First-principles data

PbZnAc2 (Fm-3m, No. 225)
functional: LDA
remark: without LO-TO splitting
highest-frequency Γ mode without LO–TO splitting: 92 cm-1

TiNi4SiO8 (F-43m, No. 216)
functional: rigid-ion Morse (force field)
average volume per atom: 10.1 Å³ per atom